| Crystal | System | Theory | Remark | ¹H a_iso [MHz] | ¹H HFCC (smallest-magnitude principal component) [MHz] | ¹H A-tensor principal value (middle by absolute value) [MHz] | ¹H A-tensor principal value (largest by absolute value) [MHz] |
|---|---|---|---|---|---|---|---|
| low-density a-InGaZnO₄ (ρ = 4.75 g/cm³) | H atom (neighbours In at 2.30 Å (which has 5 O); nearest O at 2.24 and 2.29 Å) with the most spin in its sphere at interstitial H (charge 0; as H on metal; nearest metals In at 2.3 Å, In at 2.5 Å, In at 2.6 Å, Ga at 2.7 Å and In at 2.8 Å) | LAK on r2SCAN geometries | a learned potential made the glass; the structure isn't a minimum in HSE06; this form is never the stable one in HSE06 | 1154 | 1150 | 1154 | 1157 |